First-principles data

Q: What does DFT (PBEsol) give for GdRuO4 (001) in P2_1/c, monoclinic (7.2 Å film) (remark: not the ground state; doubtful)?
A: The surface energy is 1.0 J/m².

Q: What does r²SCAN+rVV10+SOC give for BaPtGa (001) in P2_13, cubic (6.8 Å film)?
A: The work function is 2.9 eV.

Q: What does PET-MAD-S 1.6 (machine-learned potential) give for Sn substituting for Ga in TiRhPdGa in I-4m2 (1 in 8)?
A: The substitution energy is 0.6 eV.

Q: What does DFT (PBEsol) give for Ga2Al5P4As3 in P1?
A: The calculated widest gap near the Fermi level is 1.316 eV and the calculated gap between filled and empty levels is 1.316 eV.

Q: What does DFT (r2SCAN) give for the (001) surface of Co2PtNi8 in C2/m (16.1 Å film)?
A: The calculated band gap is 0.0 eV.

Task: estimate the DFT (PBEsol) result for the (100) surface of Cs2AuBr7 in I4/mmm (11.9 Å film).
Answer: surface energy 0.1 J/m²

Task: estimate the GAM result for Sc4Co in I4/m, tetragonal.
Answer: density of states within about 0.2 eV of the Fermi level 1.292 states/eV per atom

Q: What does r²SCAN+rVV10 give for a neutral Sn vacancy in Pb3SnSe4 in P-1, triclinic (32-atom cell, from the pure elements) (remark: doubtful: it includes the strain energy of another functional's geometry)?
A: The defect formation energy is 1.4 eV.

Task: estimate the DFT (PBEsol) result for Hf5Cr3Zn4N4 in Cm, monoclinic.
Answer: density of states within about 0.4 eV of the Fermi level 0.589 states/eV per atom, spin polarisation near the Fermi level 10.62 % and largest spin moment on one atom 1.182 μB

Q: What does hybrid DFT (HSE06) give for a neutral As vacancy (site 2 of 3) in Al6As5Sb in C222, orthorhombic (24-atom cell, from the pure elements) (remark: doubtful: it includes the strain energy of another functional's geometry)?
A: The defect formation energy is 4.3 eV.

Q: What does hybrid DFT (HSE06) give for a (100) film of Ti6RuFe (about 11 Å thick ({110} on the underlying tetragonal axes), with Mn for the outermost Fe)?
A: The calculated band gap is 0.0 eV.

Q: What does EAM (force field) give for FeCo5Pd (11-20) in R3m, rhombohedral (6.3 Å film)?
A: The surface energy is 2.0 J/m².

Task: estimate the DFT (PBEsol) result for a neutral Te vacancy (site 2 of 2) in La4Te3S in R-3m, rhombohedral (32-atom cell).
Answer: density of states within about 0.4 eV of the Fermi level 0.668 states/eV per atom

Q: What does DFT (PBEsol) give for a neutral Cu interstitial in SnGe in P-4m2 (32-atom cell)?
A: The density of states within about 0.4 eV of the Fermi level is 0.173 states/eV per atom.

Task: estimate the hybrid DFT (HSE06) result for Ir3Al4 (0001) in R-3m, rhombohedral (13.5 Å film).
Answer: calculated band gap 0.0 eV

Task: estimate the HISS result for AuCu2GaTe4 in Amm2, orthorhombic.
Answer: volume 27 Å³ per atom

Q: What does N12 give for As on the S site in Cu2CdGeS2Te2 in Fmm2, orthorhombic (1 in 8)?
A: The calculated gap between filled and empty levels is 0.000 eV.

Task: estimate the DFT (PBEsol) result for a (101) film of TaAs2 (about 10 Å thick).
Answer: work function 4.8 eV

Q: What does HSEsol give for Ba4Sn3TeS12 in Pm?
A: The median energy of the optical transitions is 5.626 eV.

Task: estimate the r²SCAN+D4 result for a neutral Au vacancy in AuAg in P-3m1, trigonal (36-atom cell, Au-rich) (remark: doubtful: it includes the strain energy of another functional's geometry).
Answer: defect formation energy 0.7 eV

Task: estimate the r²SCAN+rVV10 result for Rb2LiRhBr6 (10-10) in P-3m1, trigonal (12.6 Å film).
Answer: electron affinity 3.8 eV

Task: estimate the DFT (r2SCAN) result for Co2Ag2Cu in R3m, rhombohedral.
Answer: energy of formation 0.3 eV per atom

Q: What does DFT (PBEsol) give for Au2In3Sb in P-4m2?
A: The energy of formation is -0.2 eV per atom.

Q: What does r²SCAN+rVV10 give for Si2Se in Cmcm, orthorhombic?
A: The lattice constant a is 3.910 Å, the lattice constant b is 19.44 Å, the lattice constant c is 3.607 Å, the density is 3.275 g/cm³, the mean distance to the nearest neighbour is 2.316 Å and the mean spacing of the layers is 9.718 Å.